Within r2SCAN+rVV10, SrMgSb2 [#62] is found to have a modulus of elasticity in shear of 27.9 GPa, an elastic modulus (E) of 67.3 GPa, a Poisson's ratio ν of 0.20, a density of 4.95 g/cc, a bulk modulus under hydrostatic loading of 37.3 GPa and a universal anisotropic index of 0.14.
Within r2SCAN, HoCr2Al20 [#227] is found to have a modulus of elasticity in shear of 57.3 GPa, an elastic modulus (E) of 143 GPa, a Poisson's ratio ν of 0.24, a density of 3.65 g/cc, a bulk modulus under hydrostatic loading of 92.5 GPa and a universal anisotropic index of 0.02.
MgRh3Al2 [#123] was studied in r2SCAN, where its modulus of elasticity in shear equals 106 GPa, its elastic modulus (E) equals 265 GPa, its Poisson's ratio ν equals 0.25, its density equals 7.84 g/cc, its bulk modulus under hydrostatic loading equals 177 GPa and its universal anisotropic index equals 0.01.
CaRh4O8 [#166] was studied in r2SCAN, where its modulus of elasticity in shear equals 54.0 GPa, its elastic modulus (E) equals 136 GPa, its Poisson's ratio ν equals 0.26, its density equals 5.63 g/cc, its bulk modulus under hydrostatic loading equals 72.1 GPa and its universal anisotropic index equals 3.2.
LaPdAuZn [#160] was studied in r2SCAN, where its modulus of elasticity in shear equals 29.8 GPa, its elastic modulus (E) equals 80.3 GPa, its Poisson's ratio ν equals 0.35, its density equals 9.84 g/cc, its bulk modulus under hydrostatic loading equals 86.9 GPa and its universal anisotropic index equals 0.12.
Sr6CuRu2O12 [#12] was studied in r2SCAN, where its modulus of elasticity in shear equals 51.0 GPa, its elastic modulus (E) equals 135 GPa, its Poisson's ratio ν equals 0.32, its density equals 5.64 g/cc, its bulk modulus under hydrostatic loading equals 124 GPa and its universal anisotropic index equals 1.1.
Ta5AuS [#216] was studied in r2SCAN, where its modulus of elasticity in shear equals 81.8 GPa, its elastic modulus (E) equals 216 GPa, its Poisson's ratio ν equals 0.32, its density equals 15.2 g/cc, its bulk modulus under hydrostatic loading equals 199 GPa and its universal anisotropic index equals 0.04.
Within r2SCAN+U, Ca4NiCo3Si8O24 [#1] is found to have a modulus of elasticity in shear of 65.4 GPa, an elastic modulus (E) of 166 GPa, a Poisson's ratio ν of 0.27, a density of 3.76 g/cc, a bulk modulus under hydrostatic loading of 115 GPa and a universal anisotropic index of 0.45.
Sc2ZrNiCu2In3 [#38] was studied in r2SCAN, where its modulus of elasticity in shear equals 50.4 GPa, its elastic modulus (E) equals 131 GPa, its Poisson's ratio ν equals 0.30, its density equals 7.24 g/cc, its bulk modulus under hydrostatic loading equals 106 GPa and its universal anisotropic index equals 2.5.
Ti2CoIr [#123] was studied in r2SCAN, where its modulus of elasticity in shear equals 101 GPa, its elastic modulus (E) equals 260 GPa, its Poisson's ratio ν equals 0.29, its density equals 10.2 g/cc, its bulk modulus under hydrostatic loading equals 204 GPa and its universal anisotropic index equals 0.04.
Within r2SCAN, Mn2Ni3Pt3 [Pmmm] is found to have a modulus of elasticity in shear of 94.4 GPa, an elastic modulus (E) of 244 GPa, a Poisson's ratio ν of 0.29, a density of 13.7 g/cc, a bulk modulus under hydrostatic loading of 197 GPa and a universal anisotropic index of 0.87.
Within r2SCAN, TiRu6Si5 [Cmmm] is found to have a modulus of elasticity in shear of 120 GPa, an elastic modulus (E) of 313 GPa, a Poisson's ratio ν of 0.31, a density of 8.71 g/cc, a bulk modulus under hydrostatic loading of 275 GPa and a universal anisotropic index of 0.60.
Within r2SCAN, WPt9Al2 [P4/mmm] is found to have a modulus of elasticity in shear of 98.8 GPa, an elastic modulus (E) of 262 GPa, a Poisson's ratio ν of 0.33, a density of 18.4 g/cc, a bulk modulus under hydrostatic loading of 255 GPa and a universal anisotropic index of 0.27.
Within r2SCAN+rVV10, Nb3TeBr4Cl3 [#156] is found to have a modulus of elasticity in shear of 14.8 GPa, an elastic modulus (E) of 37.1 GPa, a Poisson's ratio ν of 0.25, a density of 4.80 g/cc, a bulk modulus under hydrostatic loading of 19.4 GPa and a universal anisotropic index of 6.8.
Within r2SCAN, UO2(SeO4) [#14] is found to have a modulus of elasticity in shear of 20.9 GPa, an elastic modulus (E) of 47.0 GPa, a Poisson's ratio ν of 0.12, a density of 5.45 g/cc, a bulk modulus under hydrostatic loading of 17.5 GPa and a universal anisotropic index of 2.5.
ZnAl2Se2S2 [C2] was studied in r2SCAN, where its modulus of elasticity in shear equals 29.4 GPa, its elastic modulus (E) equals 73.3 GPa, its Poisson's ratio ν equals 0.25, its density equals 3.59 g/cc, its bulk modulus under hydrostatic loading equals 48.2 GPa and its universal anisotropic index equals 0.95.
Ti2PtAuAl2 [P-6m2] was studied in r2SCAN, where its modulus of elasticity in shear equals 67.1 GPa, its elastic modulus (E) equals 176 GPa, its Poisson's ratio ν equals 0.31, its density equals 9.44 g/cc, its bulk modulus under hydrostatic loading equals 153 GPa and its universal anisotropic index equals 0.39.
Within r2SCAN, Ag6S2F3 [#2] is found to have a modulus of elasticity in shear of 9.2 GPa, an elastic modulus (E) of 26.1 GPa, a Poisson's ratio ν of 0.42, a density of 6.74 g/cc, a bulk modulus under hydrostatic loading of 45.8 GPa and a universal anisotropic index of 7.7.
Within r2SCAN, NaPr(SeO4)2 [#2] is found to have a modulus of elasticity in shear of 24.3 GPa, an elastic modulus (E) of 63.8 GPa, a Poisson's ratio ν of 0.31, a density of 4.37 g/cc, a bulk modulus under hydrostatic loading of 54.0 GPa and a universal anisotropic index of 1.8.
Within r2SCAN+U, Mg2NiO4 [#74] is found to have a modulus of elasticity in shear of 70.2 GPa, an elastic modulus (E) of 184 GPa, a Poisson's ratio ν of 0.31, a density of 4.05 g/cc, a bulk modulus under hydrostatic loading of 160 GPa and a universal anisotropic index of 1.2.
orthorhombic Fe3B [Pnma] was studied in r2SCAN, where its modulus of elasticity in shear equals 107 GPa, its elastic modulus (E) equals 275 GPa, its Poisson's ratio ν equals 0.29, its density equals 7.45 g/cc, its bulk modulus under hydrostatic loading equals 213 GPa and its universal anisotropic index equals 0.32. Experiment gives Fe3B (phase not stated) a density of 7.383 g/cm³ (X-ray). Experiment gives Fe3B (amorphous) a Young's modulus of 175.5 GPa (293 K) and a Poisson's ratio of 0.32 (293 K).
Sr5ZnIn4 [P4/mmm] was studied in r2SCAN, where its modulus of elasticity in shear equals 19.1 GPa, its elastic modulus (E) equals 47.4 GPa, its Poisson's ratio ν equals 0.24, its density equals 4.90 g/cc, its bulk modulus under hydrostatic loading equals 30.3 GPa and its universal anisotropic index equals 1.7.
Ba3B2Se6 [C2/m] was studied in r2SCAN+rVV10, where its modulus of elasticity in shear equals 10.6 GPa, its elastic modulus (E) equals 28.4 GPa, its Poisson's ratio ν equals 0.34, its density equals 4.63 g/cc, its bulk modulus under hydrostatic loading equals 28.4 GPa and its universal anisotropic index equals 3.4.
Within r2SCAN, CaAu2Sn [Fm-3m] is found to have a modulus of elasticity in shear of 15.1 GPa, an elastic modulus (E) of 42.4 GPa, a Poisson's ratio ν of 0.40, a density of 10.6 g/cc, a bulk modulus under hydrostatic loading of 73.1 GPa and a universal anisotropic index of 1.4.